First-principles data

| Compound | Symmetry | Theory | Electronic DOS in a window of about ±0.4 eV centered on the Fermi energy [states/eV per atom] | ω_max(Γ) of the simulation cell [1/cm] |
|---|---|---|---|---|
| Li-Ag-Cu compound Li2AgCu2 | I4/mmm | DFT-PBEsol | 0.289 | 418.2 |